Simulation summary

According to r2SCAN+rVV10, an O atom (in O2Ru; bonded to Ru, and to Ru of the surface) of reacted RuO4 (split into O2Ru (on Ru) and 2 × O (on Ru)) on Ru(0001)-p(2×2)-O (θ = 1/4, hcp sites) (coverage 0.99 per nm²) (remark: other products may be lower) has a bond length O-Ru of 1.77 Å, a bond length O-Ru (to the surface) of 2.02 Å and a height above the adsorbate-free surface's top heavy atom of 0.8 Å.